Calculated properties

ZnO, Rh_Zn, charge 0, spin 3/2, about C3v symmetry, nucleus: Zn with 4 O at 1.96 to 1.98 Å, 3.27 Å from the atom with the most spin, mean of 6 alike
functional: r2SCAN on HSE06 geometries
remark: the isotropic part lacks core polarization
⁶⁷Zn isotropic hyperfine interaction A_iso: -0.83 MHz
axial hyperfine parameter b(⁶⁷Zn) (where A∥ = a + 2b): -0.24 MHz